| Crystal | Space group | Case | experimental value | Theory | Remark | Result |
|---|---|---|---|---|---|---|
| As2Sb2SeS2Te3 | #2 | - | - | PBE+D3(BJ) | - | density 5.811 g/cm3; average nearest-neighbor distance 2.637 angstrom; unit-cell parameter a 7.981 angstrom; b-axis length 8.005 angstrom; unit-cell parameter c 9.722 angstrom; average distance from S to its 3 nearest neighbors 2.640 angstrom |
| ScAlO3 (scandium aluminum oxide) | #161 | (11-20) facet, 5.1 Å film | - | DFT-PBEsol | - | average nearest-neighbor distance 1.884 angstrom; slab thickness d between the centres of the outermost atoms 4.181 angstrom; shortest interatomic distance 1.797 angstrom |
| β-Ge3N4 | P63/m | (0001) surface, 7.7 Å film | - | DFT (LDA) | doubtful: it includes the strain energy of another functional's geometry | specific surface energy 2.31 J/m2 |
| HfTaC2 (hafnium tantalum carbide) | #123 | (110) facet, 11.3 Å film | - | DFT-PBEsol | - | electron work function 3.52 eV |
| ScInO3 (scandium indium oxide) | #12 | (100) facet, 5.8 Å film | - | DFT (LDA) | - | E_vac − E_CBM 4.47 eV |
| chalcopyrite-type ZnGeP2 | - | (110) facet, 5.8 Å film | ZnGeP2 (I-42d): electron affinity = 3.58 eV | PBE+D3 | - | E_vac − E_CBM 5.05 eV |
| ordered Si0.125Ge0.875 | #146 | - | - | SevenNet-l3i5 (machine-learned potential) | - | ΔE_mix vs. Ia-3 Si and Ia-3 Ge -2.249 meV per atom |
| ordered Sc0.75Al0.25N | #166 | neutral Al vacancy (V_Al), 32-atom cell | - | DFT-HSE06 | doubtful: the moment doesn't fit the electron count, so bands are partly filled on this k-mesh | calculated largest gap near EF 0.977 eV; calculated E_LUMO − E_HOMO 0.000 eV; total spin magnetic moment of the cell 1.75 μB; largest single-site spin moment (m_max) 0.240 μB |
| InSb3S6 | #8 | neutral S-on-Sb antisite (S_Sb) (site 2 of 3), 30-atom cell | - | PBE+D3(BJ) | - | average outward displacement of the defect's nearest neighbors -0.027 angstrom; largest atomic shift in the host crystal 0.292 angstrom |
| Rb2Al2As2O7 | Imm2 | N substituting for O (3-fold site), 7.14% N | - | DFT-r2SCAN | - | total spin magnetic moment of the cell 1 μB |
| pyrite-type NiS2 | #205 | (110) facet, 3.9 Å film | - | PET-OMat-S (machine-learned potential) | - | specific surface energy 0.52 J/m2 |
| In8N2SbPAs4 | #1 | - | - | DFT-PBEsol | - | density 5.861 g/cm3; average nearest-neighbor distance 2.402 angstrom; unit-cell parameter a 7.914 angstrom; b-axis length 7.955 angstrom; unit-cell parameter c 8.195 angstrom; average distance from P to its 4 nearest neighbors 2.545 angstrom |
| Ge3BrI5 | #156 | - | - | r2SCAN+rVV10 | - | unit-cell parameter a 4.188 angstrom; unit-cell parameter c 20.48 angstrom |
| HfZrN2 | P-6m2 | neutral N interstitial, 36-atom cell | - | DFT-PBE | - | N(E) within ~0.4 eV of EF 0.245 states/eV per atom |
| Mg5ZnO6 (magnesium zinc oxide) | #12 | neutral O vacancy (V_O) (next to 5 Mg and 1 Zn), 36-atom cell | - | DFT-PBE | - | average outward displacement of the defect's nearest neighbors -0.025 angstrom; largest atomic shift in the host crystal 0.480 angstrom |
| InAuSb2 (indium gold antimonide) | #156 | (11-20) facet, 8.6 Å film | - | DFT-PBE | doubtful | N(E) within ~0.2 eV of EF 0.102 states/eV per atom |
| Ce2NAs | #166 | - | - | DFT-r2SCAN | - | atomic volume 20.5 A^3/atom |
| B3 AlSb | - | (110) facet, 13.1 Å film | electron affinity = 3.6 eV (single crystal, (110) face, 300 K) | DFT-PBE | - | E_vac − E_CBM 3.92 eV |
| ZrTi2O (zirconium titanium oxide) | #65 | - | - | DFT-PBEsol | - | N(E) within ~0.2 eV of EF 0.658 states/eV per atom; mean Fermi velocity ⟨vF⟩ 2.843 10⁵ m/s |
| Co-Pd-Ni compound CoPdNi | #156 | (11-20) facet, 5.2 Å film | - | DFT-PBEsol | - | N(E) within ~0.2 eV of EF 1.229 states/eV per atom; spin polarisation near the Fermi level -76.84 %; largest single-site spin moment (m_max) 1.978 μB |
| W2GeSiO8 | #47 | neutral Ge-on-W antisite (Ge_W) (site 1 of 2), 36-atom cell | - | DFT-PBE | - | average outward displacement of the defect's nearest neighbors -0.054 angstrom; largest atomic shift in the host crystal 0.147 angstrom |
| InGaSeTe | Cm | - | - | PET-OMat-S+D3(BJ) (machine-learned potential) | without LO-TO splitting | highest Γ-point phonon frequency 267 1/cm |
| LiBi7SbInTe14 | Pm | - | - | PBE+D3(BJ) | - | enthalpy of formation -0.27 eV atom⁻¹ |
| Nb4P4Se3S | C2 | - | - | SevenNet-0 (machine-learned potential) | - | arithmetic mean of the Voigt and Reuss shear moduli 39.16 GPa; modulus of elasticity (Hill average) 105.4 GPa; max. Γ phonon freq. (computed cell) 413.4 1/cm; mixing energy relative to NbPSe and NbPS in the Immm structure 5.635 meV per atom; Poisson's ratio from the Hill-averaged bulk and shear moduli 0.345; polycrystalline P-wave velocity 5.292 km/s |